formula & symmetry & theory & result \\
\hline
La3Cu4Au2 & No. 12 & r2SCAN meta-GGA & mean Bader effective charge QB of La 1.53 e; mean Bader effective charge QB of Cu -0.53 e; mean Bader effective charge QB of Au -1.23 e \\
CsLiCaCl4 & No. 11 & r2SCAN+rVV10 & CBM effective mass 0.54 mₑ \\
CsSi3As3 & No. 55 & r2SCAN+rVV10 & energy above the ground-state hull 0.0 meV per atom; cohesion energy 3.83 eV atom⁻¹; crystal density 3.84 g/cm3 \\
Ca2Al3 & No. 43 & r2SCAN meta-GGA & width of the hyperbolic region 0.00 eV; average interband ε₂ between 800 and 2500 nm 46 \\
CoMnO4 & No. 12 & r2SCAN+U+rVV10 & second-order elastic constant C11 57.9 GPa; second-order elastic constant C12 39.4 GPa; second-order elastic constant C13 72.0 GPa; second-order elastic constant C22 360 GPa; second-order elastic constant C23 61.2 GPa; second-order elastic constant C33 231 GPa \\
ZrIr5 & No. 65 & r2SCAN meta-GGA & zirconium 4d density of states at the Fermi energy per eV per zirconium atom 0.34; iridium 5d density of states at the Fermi energy per eV per iridium atom 0.90 \\
Ni7PdPt4 & P-1 & r2SCAN meta-GGA & magnetic moment on the palladium atom 0.28 μ_B \\
Sr4Cu6F19 & No. 197 & r2SCAN meta-GGA & magnetic moment per atom 0.2 μB per atom \\